DFT results

Crystal, Space group, Case, Theory, Remark, Result
Cd₂Sn₃O₈, C2/m, -, DFT (PBEsol), doubtful, hole conductivity effective mass (directional harmonic mean) 2.715 m0
RhRu₂Al₃, P3̄m1, at the lattice parameters of RhNi₂Al₃, DFT (PBE), -, avg. NN distance rNN 2.540 Å; mean bond length between the Ru site and its 8 nearest neighbours 2.544 Å
VS₂, -, "2D sheet, at the lattice parameters of TaS₂", DFT (PBE), -, maximum local spin moment 0.947 μB
GaSbN₂, P3m1, -, DFT (PBEsol), -, average volume per atom 15.8 Å3/atom